| formula | symmetry | case | method | remark | result |
|---|---|---|---|---|---|
| TiSi2 | Cmcm | O migration by the interstitial mechanism, in the fastest direction, along [001], under 1 bar of O2, as if the solution stayed dilute and no compound formed | PBEsol + harmonic transition-state theory on rescaled r²SCAN geometries and vibrations | not checked against measurements; reaching this path from the most stable site may cost more; beyond the dilute limit, so only a formal value | log10 of the permeability in atoms/(m s) (100 °C) 17.4; log10 of the permeability in atoms/(m s) (400 °C) 17.5; log10 of the permeability in atoms/(m s) (800 °C) 17.6 |
| Ti | P63/mmc | C migration by the interstitial mechanism, in the fastest direction, within the (001) plane, under 1 bar each of CH4 and H2, as if the solution stayed dilute and no compound formed | RPBE + harmonic transition-state theory on rescaled r²SCAN geometries and vibrations | the same calculation in r2SCAN missed its lab check on diffusivities; beyond the dilute limit, so only a formal value | log10 of the permeability in atoms/(m s) (100 °C) 11.6; log10 of the permeability in atoms/(m s) (400 °C) 18.9; log10 of the permeability in atoms/(m s) (800 °C) 22.5 |
| cubic Ir | Fm-3m | I diffusing interstitially, I kicks out Ir and occupies its site during migration, P_HI = P_H2 = 1 bar, extrapolated from infinite dilution, ignoring compound phases | r²SCAN + harmonic transition-state theory | not checked against measurements; the small cell strains the interstitial, raising its energy; the small cell strains the saddle, raising its energy | log10 of the permeability in atoms/(m s) (100 °C) -179.8; log10 of the permeability in atoms/(m s) (400 °C) -92.1; log10 of the permeability in atoms/(m s) (800 °C) -51.4 |
| cubic V | Im-3m | N diffusing interstitially, p(N2) = 1 bar, dilute-solution approximation, compound formation neglected | r²SCAN+rVV10 + harmonic transition-state theory on rescaled r²SCAN geometries and vibrations | the same calculation in r2SCAN missed its lab check on diffusivities; run without spin, though r2SCAN would give the crystal moments; beyond the dilute limit, so only a formal value | log10 of the permeability in atoms/(m s) (100 °C) 43.8; log10 of the permeability in atoms/(m s) (400 °C) 32.3; log10 of the permeability in atoms/(m s) (800 °C) 27.1 |
| orthorhombic titanium silicide (TiSi) | Pnma | F diffusing interstitially, along [010], the fastest diffusion direction, p(HF) = p(H2) = 1 bar, assuming a dilute solution and no compound formation | r²SCAN+rVV10 + harmonic transition-state theory on rescaled r²SCAN geometries and vibrations | not checked against measurements | log10 of the permeability in atoms/(m s) (100 °C) -22.4; log10 of the permeability in atoms/(m s) (400 °C) -4.6; log10 of the permeability in atoms/(m s) (800 °C) 3.7 |
| orthorhombic zirconium silicide (ZrSi2) | Cmcm | H diffusing interstitially, direction of maximum diffusivity [100], in H2 at 1 bar, extrapolated from infinite dilution, quantum tunneling and compound phases not considered | r²SCAN+rVV10 + harmonic transition-state theory on rescaled r²SCAN geometries and vibrations | not checked against measurements | log10 of the permeability in atoms/(m s) (100 °C) 1.9; log10 of the permeability in atoms/(m s) (400 °C) 9.7; log10 of the permeability in atoms/(m s) (800 °C) 13.4 |
| hexagonal titanium aluminum carbide (Ti2AlC) | P6_3/mmc | O diffusing interstitially, parallel to the (001) plane, where diffusion is fastest, p(O2) = 1 bar, dilute limit, compound formation neglected | r²SCAN+rVV10 + harmonic transition-state theory on rescaled r²SCAN geometries and vibrations | not checked against measurements; one saddle of the network is mostly a move of host atoms, with an assumed prefactor; reaching this path from the most stable site may cost more; beyond the dilute limit, so only a formal value | log10 of the permeability in atoms/(m s) (100 °C) 54.2; log10 of the permeability in atoms/(m s) (400 °C) 38.0; log10 of the permeability in atoms/(m s) (800 °C) 30.6 |
| cubic Mo | Im-3m | O diffusing interstitially, p(O2) = 1 bar, dilute-solution approximation, compound formation neglected | r²SCAN + harmonic transition-state theory | this method missed its lab check on diffusivities; in at least one functional the barrier is too small to resolve; rough, as the barrier is comparable to kT | log10 of the permeability in atoms/(m s) (800 °C) 18.5 |
| cubic W | Im-3m | P diffusing interstitially, PH3/H2 atmosphere at 1 bar per gas, treated as a dilute solid solution with no compound precipitation | r²SCAN+rVV10 + harmonic transition-state theory on rescaled r²SCAN geometries and vibrations | not checked against measurements; the barrier differs much at the rougher settings that chose the path | log10 of the permeability in atoms/(m s) (100 °C) -60.0; log10 of the permeability in atoms/(m s) (400 °C) -23.4; log10 of the permeability in atoms/(m s) (800 °C) -6.2 |
| Al3Sc | Pm-3m | F migration by the interstitial mechanism, under 1 bar of F2, as if the solution stayed dilute and no compound formed | r²SCAN+rVV10 + harmonic transition-state theory on rescaled r²SCAN geometries and vibrations | not checked against measurements; beyond the dilute limit, so only a formal value | log10 of the permeability in atoms/(m s) (100 °C) 39.4; log10 of the permeability in atoms/(m s) (400 °C) 30.2; log10 of the permeability in atoms/(m s) (800 °C) 25.9 |
| cubic titanium nitride (TiN) | Fm-3m | S diffusing interstitially, at rest S takes a site of N and pushes that atom out, under 1 bar each of H2S and H2, as if the solution stayed dilute and no compound formed | r²SCAN + harmonic transition-state theory | not checked against measurements; the small cell strains the interstitial, raising its energy; the small cell strains the saddle, raising its energy | log10 of the permeability in atoms/(m s) (100 °C) -121.5; log10 of the permeability in atoms/(m s) (400 °C) -58.4; log10 of the permeability in atoms/(m s) (800 °C) -29.0 |
| Ni3Al | Pm-3m | Cl migration by the interstitial mechanism, under 1 bar of Cl2, as if the solution stayed dilute and no compound formed | r²SCAN+rVV10 + harmonic transition-state theory on rescaled r²SCAN geometries and vibrations | not checked against measurements; run without spin, though r2SCAN would give the crystal moments; the small cell strains the interstitial, raising its energy; the small cell strains the saddle, raising its energy | log10 of the permeability in atoms/(m s) (100 °C) -53.1; log10 of the permeability in atoms/(m s) (400 °C) -21.6; log10 of the permeability in atoms/(m s) (800 °C) -6.9 |